HSE06 on r²SCAN geometries gives a Zn atom (bonded to 5 O at 2.02 to 2.24 Å) in amorphous indium-zinc oxide (2:1 In:Zn) (quenched structure 8, no defects) (remark: such values missed their lab check; a learned potential made the glass) a ⁶⁷Zn quadrupole coupling C_Q (eQV_zz/h) of -14.9 MHz.

r²SCAN gives a Zn atom (neighbours O at 1.97, 1.98, 2.02 and 2.10 Å; nearest metal Zn at 2.95 Å; 2.08 Å from the defect) at an O vacancy (charge +2; the missing O was bonded to 2 In and 2 Zn; nearest metals Zn at 2.1 Å, In at 2.3 Å, Zn at 2.5 Å, In at 3.0 Å and In at 3.6 Å) in amorphous indium-zinc oxide (1:1 In:Zn) (remark: such values missed their lab check; a learned potential made the glass; includes a lasting rearrangement of the glass) a ⁶⁷Zn quadrupole coupling C_Q (eQV_zz/h) of 26.1 MHz and an electric field gradient asymmetry parameter of 0.32.

HSE06 on r²SCAN geometries gives a Zn atom (bonded to 5 O at 1.95 to 2.42 Å) in amorphous In-Ga-Zn-O (In:Ga:Zn = 1:4:1) (quenched structure 6, no defects) (remark: such values missed their lab check; a learned potential made the glass) a ⁶⁷Zn quadrupole coupling C_Q (eQV_zz/h) of 20.7 MHz.

r²SCAN gives a Zn atom (bonded to 4 O at 1.93 to 2.02 Å) in amorphous In-Zn oxide (In:Zn = 1:5) (defect-free, quenched sample 3) (remark: such values missed their lab check; a learned potential made the glass) a ⁶⁷Zn quadrupole coupling C_Q (eQV_zz/h) of -15.1 MHz and an electric field gradient asymmetry parameter of 0.67.

LAK on r²SCAN geometries predicts that a Zn atom (with a share of the trapped electrons; neighbours O at 1.96, 2.07 and 2.26 Å; nearest metal Zn at 2.45 Å; 1.64 Å from the defect) at an O vacancy (charge 0; the missing O was bonded to 4 Zn; nearest metals Zn at 1.6 Å, Zn at 1.8 Å, Zn at 1.8 Å, Zn at 2.9 Å and Zn at 3.1 Å) in amorphous In-Ga-Zn oxide (In:Ga:Zn = 1:3:6) (remark: such values missed their lab check; a learned potential made the glass) has a ⁶⁷Zn quadrupole coupling C_Q (eQV_zz/h) of 22.2 MHz and an electric field gradient asymmetry parameter of 0.83.

HSE06 on r²SCAN geometries gives a Zn atom (bonded to 4 O at 1.90 to 2.05 Å) in amorphous In-Ga-Zn-O (In:Ga:Zn = 2:1:3) (quenched structure 6, no defects) (remark: such values missed their lab check; a learned potential made the glass) a ⁶⁷Zn quadrupole coupling C_Q (eQV_zz/h) of -21.4 MHz.

LAK on r²SCAN geometries gives a Zn atom (bonded to 4 O; 3.23 Å from the defect) at an O vacancy (charge 0; the missing O was bonded to 3 In and 1 Zn; nearest metals Zn at 1.6 Å, In at 2.1 Å, In at 2.3 Å, In at 2.8 Å and In at 2.9 Å) in amorphous In-Ga-Zn-O (In:Ga:Zn = 5:1:6) (remark: such values missed their lab check; a learned potential made the glass; the sign means little, as η is near 1) a ⁶⁷Zn quadrupole coupling C_Q (eQV_zz/h) of 17.5 MHz.

r²SCAN gives a Zn atom (bonded to 4 O at 1.92 to 2.02 Å) in amorphous indium-zinc oxide (1:2 In:Zn) (quenched structure 7, no defects) (remark: such values missed their lab check; a learned potential made the glass) a ⁶⁷Zn quadrupole coupling C_Q (eQV_zz/h) of -14.0 MHz and an electric field gradient asymmetry parameter of 0.28.

r²SCAN predicts that a Zn atom (bonded to 4 O at 1.89 to 2.15 Å) in amorphous indium-zinc oxide (5:1 In:Zn) (quenched structure 5, no defects) (remark: such values missed their lab check; a learned potential made the glass) has a ⁶⁷Zn quadrupole coupling C_Q (eQV_zz/h) of 23.6 MHz and an electric field gradient asymmetry parameter of 0.50.

LAK on r²SCAN geometries gives a Zn atom (bonded to 4 O; 2.62 Å from the defect) at an O vacancy holding one H (charge +1; as H on metal; the missing O was bonded to 1 Ga and 3 Zn; nearest metals Ga at 1.8 Å, Zn at 2.1 Å, Zn at 2.6 Å, Zn at 2.8 Å and Ga at 3.2 Å) in amorphous gallium-zinc oxide (1:5 Ga:Zn) (remark: such values missed their lab check; a learned potential made the glass) a ⁶⁷Zn quadrupole coupling C_Q (eQV_zz/h) of 34.4 MHz.

HSE06 on r²SCAN geometries predicts that a Zn atom (bonded to 5 O; 3.16 Å from the defect) at interstitial H (charge +1; as a hydroxyl; nearest metals Ga at 2.4 Å, Zn at 2.5 Å, In at 2.6 Å, In at 3.1 Å and Zn at 3.1 Å) in a-InGaZnO4 cooled at a rate of 3 × 10¹² K/s (remark: such values missed their lab check; a learned potential made the glass) has a ⁶⁷Zn quadrupole coupling C_Q (eQV_zz/h) of -34.2 MHz.

r²SCAN predicts that a Zn atom (bonded to 4 O at 1.92 to 2.02 Å) in amorphous gallium-zinc oxide (1:2 Ga:Zn) (quenched structure 6, no defects) (remark: such values missed their lab check; a learned potential made the glass) has a ⁶⁷Zn quadrupole coupling C_Q (eQV_zz/h) of 17.4 MHz and an electric field gradient asymmetry parameter of 0.76.

r²SCAN predicts that a Zn atom (bonded to 5 O at 1.99 to 2.15 Å) in amorphous In-Ga-Zn-O (In:Ga:Zn = 2:1:1) (quenched structure 8, no defects) (remark: such values missed their lab check; a learned potential made the glass) has a ⁶⁷Zn quadrupole coupling C_Q (eQV_zz/h) of 19.2 MHz and an electric field gradient asymmetry parameter of 0.70.

HSE06 on r²SCAN geometries predicts that a Zn atom (bonded to 5 O at 1.89 to 2.47 Å) in amorphous Ga-Zn oxide (Ga:Zn = 1:1) (defect-free, quenched sample 8) (remark: such values missed their lab check; a learned potential made the glass; the sign means little, as η is near 1) has a ⁶⁷Zn quadrupole coupling C_Q (eQV_zz/h) of -18.9 MHz.

r²SCAN gives a Zn atom (neighbours O at 1.90, 1.94 and 1.99 Å; H at 1.73 Å; nearest metal Ga at 2.63 Å; 1.73 Å from the defect) at an O vacancy with one H 2.8 Å away (charge -1; as H on metal; the missing O was bonded to 2 Ga and 1 Zn; the metals nearest to the vacant site are Ga at 1.5 Å, Ga at 1.5 Å, Zn at 2.6 Å, Ga at 3.5 Å and Zn at 3.5 Å) in amorphous gallium-zinc oxide (2:1 Ga:Zn) (remark: such values missed their lab check; a learned potential made the glass; metals trap two of the electrons) a ⁶⁷Zn quadrupole coupling C_Q (eQV_zz/h) of -19.6 MHz and an electric field gradient asymmetry parameter of 0.74.

r²SCAN predicts that a Zn atom (bonded to 4 O at 1.96 to 2.13 Å) in amorphous In-Ga-Zn-O (In:Ga:Zn = 1:2:1) (quenched structure 8, no defects) (remark: such values missed their lab check; a learned potential made the glass) has a ⁶⁷Zn quadrupole coupling C_Q (eQV_zz/h) of 40.3 MHz and an electric field gradient asymmetry parameter of 0.30.